Simulation summary

Formula & Symmetry & Theory & Result \\
\hline
MnMgK$_{2}$F$_{6}$ & P4/mmm & r²SCAN+U & mass density 3.30 g/cc; signed distance to the hull of all other phases (positive above) 5 meV atom⁻¹ \\
NbBiBa$_{2}$O$_{6}$ & R-3 & DFT (PBE) & mass density 6.94 g/cc; signed distance to the hull of all other phases (positive above) 26 meV atom⁻¹; cohesive energy of the solid 5.67 eV atom⁻¹ \\